DFT results

| Crystal | Case | Functional | Remark | Result |
|---|---|---|---|---|
| polar o-ZrO2 co-doped on the cation sublattice with Al (12.5%) and Ta (12.5%) | zero external stress, one Zr24Al4Ta4O64 SQS supercell, one domain, index 1 for the long axis and 3 for the polar axis, pointing along P relative to fluorite | r2SCAN+rVV10 | not checked against measurements | piezoelectric strain coefficient d33,f of a laterally clamped film, along c -5.39 pm/V |
| polar o-Hf0.5Zr0.5O2 with 12.5% of the cations replaced by Ce | single-domain (111) epitaxial film at 0% in-plane biaxial strain, single Hf14Zr14Ce4O64 SQS, 1 ∥ long axis, 3 ∥ polarization defined relative to the fluorite phase | DFT (LDA) | not checked against measurements | out-of-plane d33,f of a substrate-clamped film -1.77 pm/V |
| polar o-ZrO2 co-doped on the cation sublattice with La (12.5%) and Ta (12.5%) | zero external stress, one Zr24La4Ta4O64 SQS supercell, one domain, index 1 for the long axis and 3 for the polar axis, pointing along P relative to fluorite | r2SCAN+rVV10 | not checked against measurements; the polar phase is strongly distorted; functionals disagree widely | piezoelectric strain coefficient d33,f of a laterally clamped film, along c -24.62 pm/V |
| magnesium-doped HfO2 in the polar Pca2_1 phase, Mg on 3.12% of cation sites with compensating V_O on 1.56% of O sites | single-domain (111) epitaxial film at +3% in-plane biaxial strain, single Hf31MgO63 SQS, 1 ∥ long axis, 3 ∥ polarization defined relative to the fluorite phase | DFT (LDA) | not checked against measurements; functionals disagree widely | out-of-plane d33,f of a substrate-clamped film 6.23 pm/V |
| wurtzite AlN with Mg on 16.7% of the cation sites and Ta on 8.33% of the cation sites | (0001) film at 0% biaxial strain, one quasi-random Al36Mg8Ta4N48 cell, single domain | DFT (r2SCAN) | the same calculation in r2SCAN+rVV10 missed its lab check | out-of-plane d33,f of a substrate-clamped film 6.13 pm/V |
| polar orthorhombic (Pca21) Hf0.5Zr0.5O2 | single-domain (111) epitaxial film at +1% in-plane biaxial strain, single Hf16Zr16O64 SQS, 1 ∥ long axis, 3 ∥ polarization defined relative to the fluorite phase | DFT (r2SCAN) | not checked against measurements | out-of-plane d33,f of a substrate-clamped film -2.01 pm/V |
| polar orthorhombic (Pca21) HfO2 with Ti on 6.25% of the cation sites | (111) film at +2% biaxial strain, one quasi-random Hf30Ti2O64 cell, single domain, axis 1 the long one and 3 along the polarization as counted from fluorite | r2SCAN+rVV10 | not checked against measurements | out-of-plane d33,f of a substrate-clamped film -1.25 pm/V |
| polar orthorhombic (Pca21) Hf0.5Zr0.5O2 with Ba on 6.25% of the cation sites and compensating vacancies on 3.12% of the O sites | (111) film at -2% biaxial strain, one quasi-random Hf15Zr15Ba2O62 cell, single domain, axis 1 the long one and 3 along the polarization as counted from fluorite | r2SCAN+rVV10 | not checked against measurements | out-of-plane d33,f of a substrate-clamped film -9.95 pm/V |
| wurtzite-type AlN with boron substituted on 4.17% of the cation sites | film orientation (0001), +3% biaxial strain, single quasi-random Al46B2N48 supercell, mono-domain | r2SCAN+rVV10 | this method missed its lab check | out-of-plane d33,f of a substrate-clamped film 7.09 pm/V |
| wurtzite-type GaN with calcium substituted on 8.33% and silicon on 8.33% of the cation sites | film orientation (0001), -2% biaxial strain, single quasi-random Ga40Ca4Si4N48 supercell, mono-domain | DFT (LDA) | the same calculation in r2SCAN+rVV10 missed its lab check | out-of-plane d33,f of a substrate-clamped film 1.36 pm/V |
| calcium-doped HfO2 in the polar Pca2_1 phase, Ca on 3.12% of cation sites with compensating V_O on 1.56% of O sites | single-domain (111) epitaxial film at -3% in-plane biaxial strain, single Hf31CaO63 SQS, 1 ∥ long axis, 3 ∥ polarization defined relative to the fluorite phase | DFT-PBEsol | not checked against measurements | out-of-plane d33,f of a substrate-clamped film -4.19 pm/V |
| wurtzite-type AlN with zinc substituted on 8.33% and zirconium on 8.33% of the cation sites | film orientation (0001), +3% biaxial strain, single quasi-random Al40Zn4Zr4N48 supercell, mono-domain | DFT (r2SCAN) | the same calculation in r2SCAN+rVV10 missed its lab check | out-of-plane d33,f of a substrate-clamped film 10.09 pm/V |
| erbium-doped Hf0.5Zr0.5O2 in the polar Pca2_1 phase, Er on 6.25% of cation sites with compensating V_O on 1.56% of O sites | single-domain (001) epitaxial film at -2% in-plane biaxial strain, single Hf15Zr15Er2O63 SQS, 1 ∥ long axis, 3 ∥ polarization defined relative to the fluorite phase | DFT (LDA) | not checked against measurements | out-of-plane d33,f of a substrate-clamped film -2.46 pm/V |
| wurtzite-type AlN with indium substituted on 8.33% of the cation sites | film orientation (0001), +1% biaxial strain, single quasi-random Al44In4N48 supercell, mono-domain | DFT-PBEsol | the same calculation in r2SCAN+rVV10 missed its lab check | out-of-plane d33,f of a substrate-clamped film 5.29 pm/V |
| polar orthorhombic (Pca21) Hf0.5Zr0.5O2 with Y on 6.25% of the cation sites and Ta on 6.25% of the cation sites | (001) film at -2% biaxial strain, one quasi-random Hf14Zr14Y2Ta2O64 cell, single domain, axis 1 the long one and 3 along the polarization as counted from fluorite | DFT-PBEsol | not checked against measurements | out-of-plane d33,f of a substrate-clamped film -2.12 pm/V |
| polar o-ZrO2 co-doped on the cation sublattice with Gd (12.5%) and Nb (12.5%) | zero external stress, one Zr24Gd4Nb4O64 SQS supercell, one domain, index 1 for the long axis and 3 for the polar axis, pointing along P relative to fluorite | r2SCAN+rVV10 | not checked against measurements | piezoelectric strain coefficient d33,f of a laterally clamped film, along c -7.33 pm/V |
| wurtzite-type Al0.75Sc0.25N with yttrium substituted on 8.33% of the cation sites | film orientation (0001), -2% biaxial strain, single quasi-random Al32Sc12Y4N48 supercell, mono-domain | DFT-PBEsol | the same calculation in r2SCAN+rVV10 missed its lab check | out-of-plane d33,f of a substrate-clamped film 8.17 pm/V |
| polar orthorhombic (Pca21) Hf0.5Zr0.5O2 with Y on 12.5% of the cation sites and compensating vacancies on 3.12% of the O sites | (111) film at 0% biaxial strain, one quasi-random Hf14Zr14Y4O62 cell, single domain, axis 1 the long one and 3 along the polarization as counted from fluorite | DFT-PBEsol | not checked against measurements | out-of-plane d33,f of a substrate-clamped film 0.52 pm/V |
| wurtzite-type GaN with yttrium substituted on 8.33% of the cation sites | film orientation (0001), +2% biaxial strain, single quasi-random Ga44Y4N48 supercell, mono-domain | DFT (r2SCAN) | the same calculation in r2SCAN+rVV10 missed its lab check | out-of-plane d33,f of a substrate-clamped film 4.49 pm/V |
| wurtzite Al0.75Sc0.25N:Mg (18.8% of cation sites) with compensating N vacancies (6.25% of N sites) | σ = 0, monodomain, single SQS configuration, Al27Sc12Mg9N45 | DFT (r2SCAN) | the same calculation in r2SCAN+rVV10 missed its lab check | piezoelectric strain coefficient d33,f of a laterally clamped film, along c 32.69 pm/V |
| gadolinium-doped Hf0.5Zr0.5O2 in the polar Pca2_1 phase, Gd on 12.5% of cation sites with compensating V_O on 3.12% of O sites | single-domain (111) epitaxial film at -2% in-plane biaxial strain, single Hf14Zr14Gd4O62 SQS, 1 ∥ long axis, 3 ∥ polarization defined relative to the fluorite phase | DFT (LDA) | not checked against measurements | out-of-plane d33,f of a substrate-clamped film -2.30 pm/V |
| wurtzite-type AlN with magnesium substituted on 8.33% and titanium on 8.33% of the cation sites | film orientation (0001), 0% biaxial strain, single quasi-random Al40Mg4Ti4N48 supercell, mono-domain | DFT-PBEsol | the same calculation in r2SCAN+rVV10 missed its lab check | out-of-plane d33,f of a substrate-clamped film 6.79 pm/V |
| wurtzite-type Al0.67Sc0.33N with gallium substituted on 16.7% of the cation sites | film orientation (0001), +2% biaxial strain, single quasi-random Al24Sc16Ga8N48 supercell, mono-domain | DFT-PBEsol | the same calculation in r2SCAN+rVV10 missed its lab check | out-of-plane d33,f of a substrate-clamped film 21.38 pm/V |
| polar orthorhombic (Pca21) ZrO2 with Mg on 6.25% of the cation sites and compensating vacancies on 3.12% of the O sites | (001) film at +2% biaxial strain, one quasi-random Zr30Mg2O62 cell, single domain, axis 1 the long one and 3 along the polarization as counted from fluorite | DFT (r2SCAN) | not checked against measurements; the polar phase is strongly distorted | out-of-plane d33,f of a substrate-clamped film -7.08 pm/V |